{"compound": "AlB", "space_group": "R-3m", "method": "DFT (PBEsol)", "density of states within about 0.2 eV of the Fermi energy [states/eV per atom]": 0.195, "average vF [10⁵ m/s]": 12.91, "arithmetic mean of the Voigt and Reuss shear moduli [GPa]": 94.28, "isotropic Young's modulus in the Voigt–Reuss–Hill (VRH) scheme [GPa]": 232.0, "elastic constant C11 [GPa]": 373.9, "elastic constant C12 [GPa]": 63.98}
{"compound": "SnPt2MgSr", "space_group": "#119", "method": "optB88-vdW", "density of states within about 0.2 eV of the Fermi energy [states/eV per atom]": 0.449}
{"compound": "NiLaSb", "space_group": "#194", "method": "hybrid DFT (HSE06)", "density of states within about 0.2 eV of the Fermi energy [states/eV per atom]": 0.262}
{"compound": "CuPtMo2", "space_group": "#25", "method": "DFT (r2SCAN)", "density of states within about 0.2 eV of the Fermi energy [states/eV per atom]": 0.547, "average vF [10⁵ m/s]": 4.091, "directionally averaged bare plasma frequency [eV]": 4.798, "ρ0λ averaged over transport directions [10⁻¹⁶ Ω m²]": 11.40}
{"compound": "IrMoTa2", "space_group": "#225", "method": "hybrid DFT (HSE06)", "density of states within about 0.2 eV of the Fermi energy [states/eV per atom]": 0.511, "average vF [10⁵ m/s]": 4.911}
{"compound": "CoAu3", "space_group": "P4/mmm", "method": "DFT (LDA)", "remark": "not the ground state", "density of states within about 0.2 eV of the Fermi energy [states/eV per atom]": 1.104, "average vF [10⁵ m/s]": 2.912, "spin polarization near the Fermi level [%]": -70.31, "largest local magnetic moment (spin contribution) [μ_B]": 1.578}
{"compound": "Co5Ta", "space_group": "#65", "method": "DFT (PBEsol)", "density of states within about 0.2 eV of the Fermi energy [states/eV per atom]": 1.050, "spin polarization near the Fermi level [%]": -41.64, "arithmetic mean of the Voigt and Reuss shear moduli [GPa]": 116.6, "isotropic Young's modulus in the Voigt–Reuss–Hill (VRH) scheme [GPa]": 302.4, "largest local magnetic moment (spin contribution) [μ_B]": 1.231, "Poisson's ratio (Voigt–Reuss–Hill average)": 0.296}
{"compound": "Au4AgBa2As3", "space_group": "#115", "method": "DFT (r2SCAN)", "density of states within about 0.2 eV of the Fermi energy [states/eV per atom]": 0.296}
{"compound": "InNbTi", "space_group": "#107", "method": "hybrid DFT (HSE06)", "density of states within about 0.2 eV of the Fermi energy [states/eV per atom]": 0.849, "average vF [10⁵ m/s]": 3.159}
{"compound": "W2MoPt", "space_group": "P4/mmm", "method": "MS2", "density of states within about 0.2 eV of the Fermi energy [states/eV per atom]": 0.777}
{"compound": "CuAg2W", "space_group": "#139", "method": "hybrid DFT (HSE06)", "density of states within about 0.2 eV of the Fermi energy [states/eV per atom]": 0.521, "average vF [10⁵ m/s]": 4.258}
{"compound": "L12 Cu3Pt", "system": "+2.4% biaxial strain in the (001) plane, other dimensions held", "method": "MS2", "density of states within about 0.2 eV of the Fermi energy [states/eV per atom]": 0.524, "average vF [10⁵ m/s]": 5.268}